DFT results

According to PBE, orthorhombic Fe2Ni3Cd3Ga2 (Cmcm) has a formation energy of -0.02 eV/atom.
According to PBE, wurtzite carborundum (wurtzite input cell) has a formation energy of -0.27 eV/atom. Experimentally, SiC (cubic, F-43m) has a formation enthalpy of -65 kJ/mol.
At the PET-OMat-S (machine-learned potential) level, tetragonal ordered Ta0.5Nb0.5N (P4/mmm) shows a formation energy of -0.90 eV/atom.
According to LAK, Hf2CS MAX phase (P63/mmc) (remark: doubtful: it includes the strain energy of another functional's geometry) has a formation energy of -1.43 eV/atom.
At the PBE level, YBaCuCrO5 (P4mm) (remark: doubtful: it includes the strain energy of another functional's geometry) shows a formation energy of -2.24 eV/atom.
At the LDA level, γ-tritin tetranitride (remark: doubtful: it includes the strain energy of another functional's geometry) shows a formation energy of -0.11 eV/atom.
At the optB88-vdW level, rhombohedral ordered CdS0.5Se0.5 (R-3m) shows a formation energy of -0.64 eV/atom.
According to AM05, Hf8C3N3 (C2/m) (remark: doubtful: it includes the strain energy of another functional's geometry) has a formation energy of -1.19 eV/atom.